r²SCAN predicts that a Ga atom (bonded to 5 O; 3.13 Å from the defect) at interstitial H (charge -1; as H on metal; nearest metals Ga at 1.6 Å, Zn at 2.1 Å, Ga at 2.3 Å, Ga at 2.9 Å and Ga at 3.1 Å) in non-crystalline Ga-Zn oxide of metal composition Ga:Zn = 2:1 (remark: not checked against measurements; a learned potential made the glass; usually not the lowest form at this charge; includes a lasting rearrangement of the glass; without the cell's charged background, about 0.2 eV higher per unit of positive charge; with the core hole its sign may differ) has an initial-state Ga 1s binding-energy shift (relative to its element's mean in the defect-free film) of -0.30 eV and an initial-state Ga 1s binding-energy shift (relative to the same atom without the defect) of -0.19 eV.